Simulation summary

| compound | space group | case | method | result |
|---|---|---|---|---|
| Ta2NbGa2 | P4/mbm, no. 127 | - | LDA | density of states within about 0.2 eV of the Fermi level 0.346 states/eV per atom |
| CuGeTe | Pmn21 | - | HISS+SOC | density of states within about 0.2 eV of the Fermi level 0.347 states/eV per atom |
| MgPt2Ni | Cmmm, no. 65 | +4.5% shear strain between [010] and [100] | r2SCAN+SOC | density of states within about 0.2 eV of the Fermi level 0.645 states/eV per atom; largest spin moment on one atom 0.824 μB; largest orbital moment on one atom, in size 0.036 μB |
| L11 PtAg | - | - | r2SCAN+rVV10 | density of states within about 0.2 eV of the Fermi level 0.370 states/eV per atom; mean Fermi velocity 9.156 10⁵ m/s |
| hexagonal ZrO | P-62m, no. 189 | +1.8% shear strain between [0001] and [1-100] | LDA | density of states within about 0.2 eV of the Fermi level 0.058 states/eV per atom; energy relative to the unstrained cell 1.890 meV/atom; shear stress 2.724 GPa |
| Pt2Pd2Mg | Immm, no. 71 | - | r2SCAN-L | density of states within about 0.2 eV of the Fermi level 0.951 states/eV per atom |
| ordered BaZn0.5Cd0.5 | P4/mmm, no. 123 | on the lattice of Ba2ZnIn | LAK | density of states within about 0.2 eV of the Fermi level 0.808 states/eV per atom; mean Fermi velocity 5.110 10⁵ m/s |
| HfTiAg | P4/nmm, no. 129 | - | WC | density of states within about 0.2 eV of the Fermi level 0.710 states/eV per atom |
| VCu3 | Fm-3m | - | r2SCAN | density of states within about 0.2 eV of the Fermi level 0.538 states/eV per atom; mean Fermi velocity 2.918 10⁵ m/s; Drude plasma energy (mean over directions) 3.344 eV; resistivity times mean free path, ρλ (mean over directions) 14.45 10⁻¹⁶ Ω m² |
| ScMgAu2 | P4/mmm, no. 123 | - | HSE06 | density of states within about 0.2 eV of the Fermi level 0.396 states/eV per atom; shear modulus (Hill average) 37.26 GPa; Young's modulus (Hill average) 98.10 GPa; elastic constant C11 120.2 GPa; elastic constant C12 73.25 GPa; elastic constant C13 73.19 GPa |
| HfVGa | P4/nmm, no. 129 | - | HSE06 | density of states within about 0.2 eV of the Fermi level 0.628 states/eV per atom |
| NbMo2 | Cmcm, no. 63 | at 2 GPa | LDA | density of states within about 0.2 eV of the Fermi level 0.525 states/eV per atom |